Formula; Symmetry; Case; Theory; Remark; Result
Y₄AuAsSe₂; P2/m; -; HSE06; doubtful: it includes the strain energy of another functional's geometry; formation enthalpy -1.66 eV/atom
Hf2TiFe4Ge4; Immm; -; PBEsol; -; "density of states within about 0.4 eV of the Fermi energy 0.927 states/eV per atom; spin polarization near E_F -25.45 %; largest on-site spin moment 1.188 μ_B"
SrHfS3; R-3; -; PBEsol; -; atomic volume 24.5 Å3/atom
ZrAuSn; Pnma; -; MS-B86bl; doubtful: it includes the strain energy of another functional's geometry; formation enthalpy -0.59 eV/atom
Ca₂MgRhO₆; R3̄; -; PBEsol+DMFT; -; "maximum long-time d-shell magnetic moment in the paramagnetic phase 1.504 μ_B; largest instantaneous d-electron local moment 2.053 μ_B"
Ti₂V₂C₃; R3m; at a pressure of 6 GPa; GFN1-xTB (tight binding); -; atomic volume 9.7 Å3/atom
Sc₂GeO₄; Fd3̄m; -; PET-OMat-S (machine-learned potential); -; atomic volume 13.5 Å3/atom
Sn₃Ge₃C₂; R3m; -; r2SCAN; -; density of states within about 0.2 eV of the Fermi energy 0.301 states/eV per atom
Au₄B₄TeSSe₆; P1; -; HSEsol; -; theoretical lowest direct bandgap 1.712 eV
In₄SnS₄; Pa3̄; -; LDA; -; formation enthalpy -0.59 eV/atom
K4MgAsP; R3m; -; SCAN; -; theoretical bandgap 0.78 eV
IrRe₃; Pm3̄m; -; PBEsol; -; "arithmetic mean of the Voigt and Reuss shear moduli 226.3 GPa; E_VRH 570.8 GPa; stiffness matrix element C11 598.9 GPa; stiffness matrix element C12 298.0 GPa; stiffness matrix element C44 297.6 GPa; Poisson's ratio from the Hill-averaged bulk and shear moduli 0.261"
6R-tantalum diselenide; -; under biaxial strain of +1% in the (0001) plane; HSE06+D3(BJ); -; density of states within about 0.2 eV of the Fermi energy 0.493 states/eV per atom
barium metaniobate; Pmma; under biaxial strain of +0.8% in the (010) plane; PBEsol; doubtful: the result may have an error that comes from the set-up or the analysis; conduction-band effective mass 0.61 m_0
InGeP; P3m1; -0.75% biaxial strain in the (0001) plane; r2SCAN; -; "E_strained − E_unstrained 1.458 meV/atom; average in-plane stress (tensile positive) -1.161 GPa"
CsKTeSe; P3m1; [112̄0] axis strained uniaxially by -1.2%; PBEsol0; -; theoretical lowest direct bandgap 2.350 eV
Al₂TaNbO₈; Cm; under biaxial strain of -2% in the (100) plane; PBEsol; -; atomic volume 11.5 Å3/atom
Am₂O₂BrCl; P4mm; under biaxial strain of +2% in the (100) plane; r2SCAN; -; largest on-site spin moment 6.022 μ_B
Sr₂Zn₄GeSi₃; P4̄m2; -; r2SCAN; -; "a 4.300 angstrom; c lattice constant 10.49 angstrom; density ρ 5.079 g/cm^3; average nearest-neighbor distance 2.659 angstrom; minimum first-shell distance around Ge 2.575 angstrom; longest Ge bond length in the first coordination shell 2.575 angstrom"
Rb2PdPtO4; Amm2; -; SevenNet-0 (machine-learned potential); -; atomic volume 22.6 Å3/atom
SrSnTi₂O₆; R3; -; r2SCAN; -; B_0 75 GPa
Mn₂AgAl₃; P4/mmm; -4.5% [001] uniaxial strain, lateral dimensions fixed; PBEsol; doubtful; E_strained − E_unstrained 11.62 meV/atom
NiCo₆Al; P4/mmm; -; PBEsol; -; "density of states within about 0.2 eV of the Fermi energy 1.378 states/eV per atom; spin polarization near E_F -68.61 %; largest on-site spin moment 1.610 μ_B; magnetocrystalline anisotropy per atom (positive favours an easy axis over an easy plane) 0.002 meV/atom; MAE per unit volume (positive for easy-axis anisotropy) 0.035 MJ/m³; orbital magnetic moment of the most magnetic element 0.068 μ_B"
Hg7O3Cl2; Pbcm; +1% biaxial strain in the (001) plane; PBEsol; without LO-TO splitting; highest optical phonon frequency at Γ 556 cm^-1